{"formula": "Si2CN4", "sg": "Aea2", "case": "Co on Si's site", "xc": "r2SCAN", "remark": "this charge state isn't settled", "Bader charge of the Co atom (defect charge +2) [e]": 1.40, "Bader charge of the Co atom (defect charge +1) [e]": 1.40}
{"formula": "luzonite Ga3AlAs4", "sg": "P-43m", "case": "interstitial Co, an ordered alloy", "xc": "r2SCAN", "Bader charge of the Co atom (defect charge +1) [e]": 0.35, "Bader charge of the Co atom (defect charge 0) [e]": 0.15, "Bader charge of the Co atom (defect charge -1) [e]": -0.22}